Simulation summary

With PET-OMat-S (machine-learned potential), we obtain for fluorite-type nickel disilicide (uniaxial strain ε = -2.25% along [001]) a strain energy of 1.780 meV atom⁻¹ and a uniaxial stress (+ tensile, − compressive) of -1.936 GPa.